Calculated properties

According to DFT (PBEsol), the band of the symmetric Mo-O stretch of O bonded to Mo (one mode per cell) at the reacting site after the step O-H* + MoO2Cl2 → O-MoO2Cl* + HCl on (111) face of silicon with one OH grafted onto each outermost silicon atom (1.2 nm² per periodic cell) (remark: an idealized termination; the product may have lower forms) has an average interatomic distance in the bonds that stretch of 1.705 angstrom.

At the HSE06-D3(BJ) on r2SCAN+rVV10 geometries level, an untwisted (0°) GaS bilayer with AbbA BccB interlayer registry (-4% in-plane biaxial strain, sites labeled bottom to top, uppercase for anions and lowercase for cations) (remark: not checked against measurements) shows a potential step ΔV (upper minus lower vacuum) of -10.2 mV.

At the DD-PBE0 on HSE06 geometries level, chlorine at the oxygen position paired with niobium at the zirconium position in monoclinic ZrO2 (charge +1, spin 1/2, on the O site with 3 Zr at a mean 2.09 Å, about C1 symmetry, nucleus: Nb with 6 O at 2.03 to 2.20 Å and 1 Cl at 2.37 Å, part of the defect and with the most spin) (remark: not checked against measurements) shows a CQ(⁹³Nb) of 72.3 MHz.

At the DFT (r2SCAN) level, In at the coincidence interface of Cu(111) with Al-terminated wurtzite AlN(0001) (substituting for Cu 1.3 Å from the interface plane, one solute atom per 0.72 nm², matched at 13:9 surface cells, rotated by 13.9°, AlN strained by -2.2% and -2.2%) (remark: not checked against measurements; an idealized interface, with no sites tried inside the AlN) shows an energy change on moving the solute from a substitutional site in bulk Cu to the segregation site of -0.13 eV.

At the BEEF-vdW on rev-vdW-DF2 geometries level, an ordered monolayer of the thiol C6H5F9S (R-SH → RS* + ½ H2, R = 1H,1H,2H,2H-perfluorohexyl) on clean Co(0001) (Γ = 2.72 molecules nm⁻², 1/cell) (remark: not checked against measurements) shows an average reaction energy per adsorbate (uncoated surface and gas as reference, negative = favourable) of -1.64 eV and a work function of the unfunctionalized surface of 5.14 eV.

According to PBEsol ΔSCF on r2SCAN+rVV10 geometries, a surface Zn atom (bonded to 3 O, and to Cl of the adsorbate; 0.1 Å below the adsorbate-free surface's top heavy atom; one of 2 alike) beside intact adsorbed HfCl4 on bare wurtzite ZnO(10-10) (coverage 0.75 per nm²) (remark: its lab check passed, but had no case like this) has a Zn 2p3/2 CLS relative to the substrate component of 0.95 eV.

At the r2SCAN+rVV10 level, polar orthorhombic (Pca21) Hf0.5Zr0.5O2 with Sr on 6.25% of the cation sites and Nb on 12.5% of the cation sites (stress-free, one quasi-random Hf13Zr13Nb4Sr2O64 cell, lowest unconstrained path found for polarization reversal in 32 formula units) shows a V‡ per cation site of 34.06 Å3 and a calculated bandgap (at the transition state) of 3.5 eV.

At the r2SCAN+rVV10 level, the reaction Hf* + 4 F* + 2 N2H4(g) → Hf vacancy + HfF4(N2H4)2(g) at a top Hf atom (originally bonded to 6 F; already out on the surface, 6.3 Å from its lattice site) on fluorinated monoclinic HfO2(-111), with 18.3 F per nm² (in a rebuilt form of the surface, 1.31 nm² cell) (remark: not checked against measurements; the surface has many rebuilt forms, and lower ones may exist; the surface is metastable, as it has a lower form) shows an overall energy of reaction per atom etched of 0.23 eV.

According to HSE06 on r2SCAN geometries, wurtzite-structure CdS (P6₃mc) with an Al concentration of 1.2×10²¹ cm⁻³, i.e. 6.25% of the Cd replaced (periodic impurity array (q = 0), undoped r2SCAN+rVV10 latt. params., w/o SOC) (remark: this method missed its lab check; the Fermi level is uncertain) has an EF − EV of 3.408 eV and an energy upshift ΔE of the fundamental absorption edge of 1.451 eV.

At the HSE06-D3//r2SCAN+rVV10 level, Ru(EtCp)2 adsorbed on Ge(100)-(2×1), with one OH and one H on each dimer, and every OH on the same side of the row (0.78 intact molecules per nm²) (remark: not checked against measurements) shows an adsorption energy E_ads (negative = exothermic) of -0.94 eV.

At the HSE06 on r2SCAN geometries level, a Zn atom (bonded to 4 O; 2.04 Å from the defect) at an O vacancy with one H 3.2 Å away (charge -1; as H on metal; the missing O was bonded to 4 Zn; the metals nearest to the vacant site are Zn at 1.5 Å, Zn at 1.6 Å, Zn at 2.0 Å, Zn at 2.7 Å and Zn at 3.2 Å) in amorphous indium zinc oxide with an atomic In:Zn ratio of 1:3 (remark: such values missed their lab check; a learned potential made the glass; it may ionize in a larger cell; metals trap two of the electrons, and in HSE06 such forms are almost never as stable as charge +1; the sign means little, as η is near 1) shows a ⁶⁷Zn NMR quadrupolar coupling parameter C_Q of 8.5 MHz.

According to harmonic transition-state theory on rev-vdW-DF2, the surface reaction HCOOH* → COOH* + H* over Ru(0001) at a Me-amd coverage of 3.1 per nm² (1.59 nm² cell, Me-amd: N,N'-dimethylacetamidinate) (remark: this method missed its lab check on clean surfaces' barriers) has a log₁₀ of the forward rate constant kf (s⁻¹) at 200 °C of 8.8, a log₁₀ of the forward rate constant kf (s⁻¹) at 300 °C of 9.3, a log₁₀ of the forward rate constant kf (s⁻¹) at 400 °C of 9.7 and a log10 of the reverse reaction rate per site in s⁻¹ at unit coverages and 300 °C of 2.4.

According to optB88-vdW on rev-vdW-DF2 geometries, an ordered monolayer of the amine C4H11N (R-NH2 → RNH2*, R = butyl) on clean Ti(0001) (Γ = 4.49 molecules nm⁻², 1/cell) (remark: this kind of calculation missed its lab check; r2SCAN+rVV10's magnetism here may be an artefact; such changes were mostly too negative; noisy by about 0.05 eV; without spin, though the layer may be magnetic) has a ΔΦ of -2.66 eV.

At the DFT (r2SCAN) level, decohesion at a (100) layer of aluminum atoms substituting for copper in Cu in Fm-3m (1 Al per 4 primitive in-plane unit cells (planar density 3.92 × 10¹⁴ cm⁻²), electrically neutral cell, fracture plane between layers initially 1.79 Å apart) shows a decohesion stress at 0.25 Å opening without atomic relaxation of 17.7 GPa, a decohesion stress at 0.45 Å opening without atomic relaxation of 22.6 GPa, a decohesion stress at 0.56 Å opening without atomic relaxation of 23.2 GPa, a decohesion stress at 0.65 Å opening without atomic relaxation of 22.9 GPa, a decohesion stress at 0.9 Å opening without atomic relaxation of 20.3 GPa and a decohesion stress at 1.4 Å opening without atomic relaxation of 12.4 GPa.

At the DFT (r2SCAN) level, an O atom (bonded to 4 In and 1 Zn; 3.48 Å from the defect) at interstitial H (charge +1; as a hydroxyl; nearest metals In at 2.6 Å, In at 2.6 Å, In at 2.6 Å, In at 2.7 Å and Zn at 2.8 Å) in amorphous indium zinc oxide with an atomic In:Zn ratio of 2:1 (remark: such values missed their lab check; a learned potential made the glass; includes a lasting rearrangement of the glass) shows a ¹⁷O NMR quadrupolar coupling parameter C_Q of -1.84 MHz and an EFG tensor asymmetry of 0.42.

At the DFT (r2SCAN) level, an In atom (bonded to 6 O at 2.11 to 2.39 Å) in amorphous indium gallium oxide with an atomic In:Ga ratio of 2:1 (defect-free, melt-quenched sample 5) (remark: such values missed their lab check, which had only other elements; a learned potential made the glass) shows a ¹¹⁵In C_Q of -160 MHz and an EFG tensor asymmetry of 0.84.

At the r2SCAN+rVV10 level, one H2O molecule in a-MgAl2O4 (at the transition state in the bottleneck of one simulation cell, centered 1.65 Å from the nearest atom of the unperturbed glass, shortest contact H···O 1.27 Å) (remark: a learned potential made the glass; bonds of the glass change; for the intact gas, which may also react with the glass; the gas reacts beyond the saddle) shows a highest harmonic vibrational wavenumber of the guest in the rigid glass of 3310 cm⁻¹, a harmonic wavenumber ν̃ of the 2nd highest guest mode in a rigid glass matrix of 1910 cm⁻¹, a harmonic wavenumber ν̃ of the 3rd highest guest mode in a rigid glass matrix of 1480 cm⁻¹, a 4th highest harmonic eigenfrequency of the guest with the glass immobilised of 1360 cm⁻¹, a 5th highest harmonic eigenfrequency of the guest with the glass immobilised of 990 cm⁻¹ and a 6th highest harmonic eigenfrequency of the guest with the glass immobilised of 840 cm⁻¹.

At the r2SCAN ΔSCF on r2SCAN+rVV10 geometries level, a C atom (bonded to 3 H and C; one of 4 alike) of intact adsorbed Hf(NEtMe)4 on clean, distorted cubic TaN(100) surface (adsorbate coverage of 0.65 per nm²) (remark: not checked against measurements; the thin slab distorts; the surface is metastable, as it has a lower form; the slab is probably too thin, so it may be 0.4 eV off) shows an initial-state part of the C 1s shift (relative to C bonded to 3 H and C in gaseous Hf(NEtMe)4, after adding the adsorbate-free surface's work function) of 1.04 eV.

According to one-shot HSE06 on r2SCAN+rVV10 orbitals and geometries, a free-standing (101) film of 6 cation layers cut from anatase (I41/amd) TiO2 (2×1 cell, bare, doped with 2 Ga for Ti and 1 O vacancy per 39 Å² cell, dopants in the outermost cation layer) (remark: not checked against measurements; one-shot gaps come out too wide in this compound; the k-mesh can miss a band edge) has an electron affinity of the surface near the dopants of 3.80 eV, an electron affinity of the far surface of 4.26 eV and a calculated bandgap (counting any surface states) of 4.1 eV.

At the hybrid DFT (HSE06) level, a •As≡Ga2Al dangling bond with an added H, near the Al2O3/GaAs(001) interface with As termination (interface 2: GaAs(001)/Al2O3, lower GaAs face, As termination, 1.0 Å into GaAs) (remark: one site in one model; a metastable level; a lower structure may be missing; a nearby site is lower; a lower state of another sort isn't counted; this method missed its lab check) shows a +2/+1 trap level above the GaAs valence band edge of 0.71 eV.

According to DFT (r2SCAN), interstitial Co in amorphous Al3O3N (charge +3, Fermi level at the gap centre, ⟨lowest-energy site⟩ averaged over the simulation cells) (remark: not checked against measurements; a learned potential made the glass) has a formation energy in the Co-rich limit (bulk Co reference) of 3.81 eV and an insertion energy relative to an isolated Co atom of -0.81 eV.

At the r2SCAN ΔSCF on r2SCAN+rVV10 geometries level, a surface Hf atom (bonded to 6 O, and to O of the adsorbate; 3.0 Å below the adsorbate-free surface's top heavy atom) beside the adsorbed product of the step O-AlMe2* + H2O → O-AlMe(OH)* + CH4 (earlier: AlMe3 monomer binds at O-H and loses Me as CH4) on amorphous HfO2 bearing 6.7 OH groups per square nanometer (adsorbate coverage of 0.84 per nm²) (remark: its lab check passed, but had no case like this; one small patch, and a learned potential made the glass; the product may have lower forms; less sure for a transition metal in a compound) shows a Hf 4f7/2 CLS relative to the substrate component of 0.49 eV, an initial-state contribution to the Hf 4f7/2 core-level shift relative to the substrate peak of 0.33 eV and a core-hole screening contribution to the Hf 4f7/2 BE shift relative to the substrate signal of 0.16 eV.

According to TASK on r2SCAN geometries, GaAs:Sn (F-43m, [Sn] = 1.4×10²¹ cm⁻³, 6.25% of the As sublattice) (periodic charge-neutral doping, pristine r2SCAN lattice constants, SOC not included) (remark: not checked against measurements) has an impurity potential seen by holes 0.29 eV from EV at a crystal momentum transfer of 0.78 Å⁻¹ (rms matrix element × V_cell) of 200 eV Å³.

According to HSE06 + transition-state theory with a kT/h prefactor, a regular Si–O bond near the a-HfO2/a-SiO2 interface (model 2) (0.7 Å into the amorphous SiO2 from interface 1, total charge 0, reaction: Si-O + H2 → Si-H + H-O) (remark: one path at one site in one model; not checked against measurements) has a log10(k_forward [s⁻¹]), ZPE included, at 125 °C of -22.7, a log10(k_forward [s⁻¹]), ZPE included, at 400 °C of -7.9, a log10(k_rev/s⁻¹) with zero-point energy correction at 125 °C of 5.6 and a log10(k_rev/s⁻¹) with zero-point energy correction at 400 °C of 8.8.